In experiments on AgI (F-43m), the bulk modulus is 24.3 GPa (zincblende). According to r2SCAN+rVV10, silver monoiodide (No. 216) has a bulk modulus of 32 GPa.